First-principles data

Q: What does r2SCAN meta-GGA give for near-interfacial V_O (F added) in HfO$_2$/Si(001) (1.1 Å into amorphous HfO$_2$ from interface 1, the upper Si(001) face against HfO$_2$) (remark: one site in one model; not checked against measurements)?
A: The defect passivation energy with chemical potentials set by F$_2$ molecules (Fermi energy at Si midgap, negative if exothermic) is -4.74 eV and the reaction energy for passivation by HF with release of 1/2 H$_2$ (E$_F$ at Si mid-gap, negative = exothermic) is -1.93 eV.

Q: What does HSE06 hybrid DFT give for an O vacancy with added 2 F near the interface of nitrided SiO2 on the polar faces of 4H-SiC (0.9 Å inside the nitrided a-SiO$_2$ layer from interface 1, the (0001) Si face of 4H-SiC) (remark: one site in one model; not checked against measurements)?
A: The reaction energy ΔE for passivation with F$_2$ molecules as the atom reservoir (ΔE < 0 if exothermic, E$_F$ at midgap in 4H-SiC) is -9.19 eV and the passivation reaction energy (negative if exothermic) from 2 HF, releasing H2 (Fermi level at mid-gap of 4H-SiC) is -3.38 eV.

Q: What does r2SCAN meta-GGA give for complex of one oxygen vacancy and 2 fluorine atoms near the a-HfO$_2$/a-InGaZnO$_4$ interface (5.7 Å into the a-HfO$_2$ from interface 1) (remark: one site in one model; a lower structure may be missing; not checked against measurements)?
A: The passivation energy with respect to molecular F$_2$ for E$_F$ at midgap of amorphous InGaZnO$_4$ (exothermic < 0) is -5.37 eV and the ΔE for passivation by 2 HF with H$_2$ released, negative if exothermic, E$_F$ at mid-gap of a-InGaZnO$_4$ is 0.26 eV.

Q: What does r2SCAN meta-GGA give for an O vacancy with added 2 F near the interface of SiO2 on Si(001) (model 2) (1.4 Å into the a-SiO$_2$ from interface 1) (remark: one site in one model; not checked against measurements)?
A: The defect passivation energy with chemical potentials set by F$_2$ molecules (Fermi energy at Si midgap, negative if exothermic) is -8.78 eV and the passivation reaction energy (negative if exothermic) from 2 HF, releasing H2 (Fermi level at mid-gap of Si) is -3.14 eV.

Task: estimate the r2SCAN meta-GGA result for an O vacancy with added 2 F near the interface of amorphous Al2O3 on β-Ga2O3(-201) (1.1 Å into the β-Ga2O3 from interface 1) (remark: one site in one model; not checked against measurements).
Answer: passivation reaction energy (negative if exothermic) exchanging atoms with F2 molecules (Fermi level at mid-gap of β-Ga2O3) -5.94 eV and passivation reaction energy (negative if exothermic) from 2 HF, releasing H2 (Fermi level at mid-gap of β-Ga2O3) -0.31 eV

Q: What does r2SCAN meta-GGA give for V_O + F near the interface of a-Al$_2$O$_3$ on a-SiO$_2$ (2.1 Å into the a-Al$_2$O$_3$ from interface 1) (remark: one site in one model; an unsure charge correction; a lower structure may be missing; not checked against measurements)?
A: The passivation energy with respect to molecular F$_2$ for E$_F$ at midgap of amorphous Al$_2$O$_3$ (exothermic < 0) is -5.33 eV and the defect passivation energy using HF precursor, 1/2 H$_2$ released, mid-gap Fermi level of amorphous Al$_2$O$_3$ (negative = energy released) is -2.51 eV.

Task: estimate the r2SCAN meta-GGA result for an N dangling bond (backed by two Si) with added F near the interface of Si3N4 on the polar faces of Al0.25Ga0.75N (1.8 Å into the amorphous Si3N4 from interface 2, the N face, (000-1), of Al0.25Ga0.75N against Si3N4) (remark: one site in one model; the site was built around H, so may be tight; a lower structure may be missing; the passivant doesn't stay bonded at the defect; the defect moves or rebonds away from this site; not checked against measurements).
Answer: passivation energy referenced to molecular F$_2$ (negative = exothermic, E$_F$ at mid-gap of Al$_{0.25}$Ga$_{0.75}$N) -1.87 eV and ΔE$_r$ of passivation by HF releasing 1/2 H$_2$ (ΔE$_r$ < 0 exothermic), E$_F$ = midgap of Al$_{0.25}$Ga$_{0.75}$N 0.95 eV

Q: What does HISS give for a regular As-As bond with added 2 F near the interface of Al2O3 on As-terminated In0.5Ga0.5As(001) (1.2 Å into the In0.5Ga0.5As from interface 1, the upper As-terminated (001) face of In0.5Ga0.5As against Al2O3) (remark: one site in one model; the passivant doesn't stay bonded at the defect; the defect moves or rebonds away from this site; includes a wider rearrangement of the stack; not checked against measurements)?
A: The passivation energy referenced to molecular F$_2$ (negative = exothermic, E$_F$ at mid-gap of In$_{0.5}$Ga$_{0.5}$As) is -8.60 eV and the passivation reaction energy (negative if exothermic) from 2 HF, releasing H2 (Fermi level at mid-gap of In0.5Ga0.5As) is -2.52 eV.

Q: What does HISS give for a Si dangling bond (backed by two Si and one Ge, a centre of the Pb family) with added F near the interface of SiO$_2$/Si$_{0.5}$Ge$_{0.5}$(001) strained to Si (d$_{int}$ = 0.9 Å (in Si$_{0.5}$Ge$_{0.5}$, from interface #1)) (remark: one site in one model; the site was built around H, so may be tight; a lower structure may be missing; not checked against measurements)?
A: The passivation energy referenced to molecular F$_2$ (negative = exothermic, E$_F$ at mid-gap of Si$_{0.5}$Ge$_{0.5}$) is -5.08 eV and the ΔE$_r$ of passivation by HF releasing 1/2 H$_2$ (ΔE$_r$ < 0 exothermic), E$_F$ = midgap of Si$_{0.5}$Ge$_{0.5}$ is -2.04 eV.

Q: What does r2SCAN meta-GGA give for an N vacancy with added 2 F near the interface of pseudomorphic Al0.25Ga0.75N on GaN(0001) (1.0 Å into the Al0.25Ga0.75N from interface 1, the Ga face, (0001), of GaN against Al0.25Ga0.75N) (remark: one site in one model; not checked against measurements)?
A: The passivation energy referenced to molecular F$_2$ (negative = exothermic, E$_F$ at mid-gap of GaN) is -6.85 eV and the passivation reaction energy (negative if exothermic) from 2 HF, releasing H2 (Fermi level at mid-gap of GaN) is -1.21 eV.

Q: What does r2SCAN meta-GGA give for a complex of one oxygen vacancy and 2 fluorine atoms near the interface of SiO$_2$ on the polar surfaces of Al$_{0.25}$Ga$_{0.75}$N (Al$_{0.25}$Ga$_{0.75}$N(0001) metal face/a-SiO$_2$ interface 1, 1.0 Å into the SiO$_2$) (remark: one site in one model; includes a wider rearrangement of the stack; not checked against measurements)?
A: The passivation energy referenced to molecular F$_2$ (negative = exothermic, E$_F$ at mid-gap of Al$_{0.25}$Ga$_{0.75}$N) is -9.76 eV and the passivation reaction energy (negative if exothermic) from 2 HF, releasing H2 (Fermi level at mid-gap of Al0.25Ga0.75N) is -4.13 eV.

Q: What does HISS give for near-interfacial V_O defect containing 2 added F atoms, m-HfO$_2$(001) on a-SiO$_2$ (6.2 Å into the a-SiO$_2$ from interface 1) (remark: one site in one model; includes a wider rearrangement of the stack; not checked against measurements)?
A: The passivation reaction energy (negative if exothermic) exchanging atoms with F2 molecules (Fermi level at mid-gap of monoclinic HfO2) is -7.04 eV and the passivation reaction energy (negative if exothermic) from 2 HF, releasing H2 (Fermi level at mid-gap of monoclinic HfO2) is -0.96 eV.